Q: What does r2SCAN meta-GGA give for YGeSi (Cmcm)?
A: The plasma frequency is 5.27 eV, the rms Fermi velocity is 7.28 ×10⁵ m/s, the resistivity times mean free path is 14.3 ×10⁻¹⁶ Ω m², the lowest plasma frequency is 2.62 eV, the highest plasma frequency is 6.51 eV and the resistivity times mean free path along best axis is 9.81 ×10⁻¹⁶ Ω m².